TaMnB4 in P6/mmm, Cr substituting for Mn, sublattice concentration 1/8 by PET-OMat-S (machine-learned potential) -> substitution energy -0.06 eV